{"formula": "α-quartz O₂Si", "sg": "P3₂21, No. 154", "case": "pair made of substitutional F on the O site and substitutional F on the O site, -1 charge state, S = 1/2, symmetry close to C1", "xc": "PBEsol on HSE06 geometries", "remark": "this charge is never the stable one", "total net spin on fluorine atoms [electrons]": 0.04, "total net spin on oxygen atoms [electrons]": 0.29, "total net spin on silicon atoms [electrons]": 0.67}
{"formula": "sinoite (N₂OSi₂)", "case": "pair made of a vacancy on the Si sublattice and substitutional F on the O site, charge state -1, total spin 1, approximate point group C1", "xc": "hybrid DFT (HSE06)", "total net spin on fluorine atoms [electrons]": 0.00, "total net spin on nitrogen atoms [electrons]": 1.92, "total net spin on oxygen atoms [electrons]": 0.02, "total net spin on silicon atoms [electrons]": 0.06}
{"formula": "Si", "case": "pair made of a F interstitial defect and Pt at a substitutional site, q = 0, S = 1/2, approximate Cs symmetry", "xc": "PBEsol on HSE06 geometries", "remark": "not a gapped ground state in this method; sensitive to the k-mesh", "total net spin on fluorine atoms [electrons]": 0.01, "total net spin on platinum atoms [electrons]": 0.13, "total net spin on silicon atoms [electrons]": 0.86}
{"formula": "m-HfO₂", "case": "pair made of a vacancy on the O sublattice and substitutional F on the O site, q = 0, S = 1/2, 4-fold and 3-fold coordinated O sites with mean Hf–O distances of 2.20 and 2.08 Å, approximate C1 symmetry", "xc": "r2SCAN on HSE06 geometries", "total net spin on fluorine atoms [electrons]": 0.05, "total net spin on hafnium atoms [electrons]": 0.69, "total net spin on oxygen atoms [electrons]": 0.26}
{"formula": "alpha-quartz GeO₂", "case": "substitutional F on the O site, 0 charge state, S = 1/2, symmetry close to C1", "xc": "hybrid DFT (HSE06)", "remark": "this charge is never the stable one", "total net spin on fluorine atoms [electrons]": 0.10, "total net spin on germanium atoms [electrons]": 0.51, "total net spin on oxygen atoms [electrons]": 0.39}
{"formula": "hexagonal La₂O₃", "case": "substitutional F on the O site, defect charge: 0, total spin: 1/2, site: O, coordination: 6 La, mean distance: 2.73 Å, approx. point group: C3v", "xc": "PBEsol on HSE06 geometries", "remark": "this charge is never the stable one; the defect's images may have set the spin's place", "total net spin on fluorine atoms [electrons]": 0.02, "total net spin on lanthanum atoms [electrons]": 0.55, "total net spin on oxygen atoms [electrons]": 0.43}
{"formula": "baddeleyite (O₂Zr)", "case": "pair made of a H interstitial defect and a F interstitial defect, +1 charge state, S = 1/2, symmetry close to C1", "xc": "r2SCAN on HSE06 geometries", "total net spin on fluorine atoms [electrons]": 0.08, "total net spin on hydrogen atoms [electrons]": 0.00, "total net spin on oxygen atoms [electrons]": 0.94, "total net spin on zirconium atoms [electrons]": -0.02}
{"formula": "InGaZnO4", "sg": "P2/m", "case": "interstitial F next to interstitial F, Ga and Zn ordered in rows, charge -1, spin 1/2, about Cs symmetry", "xc": "hybrid DFT (HSE06)", "remark": "this charge is never the stable one", "total net spin on fluorine atoms [electrons]": 0.00, "total net spin on gallium atoms [electrons]": -0.01, "total net spin on indium atoms [electrons]": 0.00, "total net spin on oxygen atoms [electrons]": 1.00, "total net spin on zinc atoms [electrons]": 0.01}
{"formula": "bixbyite In₂O₃", "case": "pair made of a H interstitial defect and a F interstitial defect, +1 charge state, S = 1/2, symmetry close to C1", "xc": "hybrid DFT (HSE06)", "remark": "the defect's images may have set the spin's place", "total net spin on fluorine atoms [electrons]": 0.02, "total net spin on hydrogen atoms [electrons]": 0.00, "total net spin on indium atoms [electrons]": -0.03, "total net spin on oxygen atoms [electrons]": 1.01}